Simulation summary

With PBEsol ΔSCF on r²SCAN+rVV10 geometries, we obtain for a C atom (bonded to 2 H and 2 C; one of 2 alike) of intact adsorbed BuSH on surface-hydroxylated m-HfO2(-111) (2.3 OH_t and 2.3 OH_br per nm²) (coverage 0.76 × 10¹⁴ cm⁻²) (remark: its lab check passed, but had no case like this) a C 1s core-electron binding energy (CEBE) from the adsorbate-free substrate's vacuum level on a scale anchored to one measured line of 289.88 eV.
Calculations on an H atom (neighbours Zn at 1.66 Å (which has 4 O), In at 1.98 Å (4 O); nearest O at 2.50 and 2.61 Å) at interstitial H (charge -1; as H on metal; nearest metals Zn at 1.7 Å, In at 2.0 Å, Ga at 2.9 Å, Zn at 2.9 Å and Zn at 3.2 Å) in amorphous In-Ga-Zn oxide (In:Ga:Zn = 3:1:2) with LAK on r²SCAN geometries (remark: such values missed their lab check, which had only other elements; a learned potential made the glass; usually not the lowest form at this charge) yield a ²H quadrupolar coupling constant (C_Q) of 0.044 MHz and an EFG asymmetry parameter η of 0.78.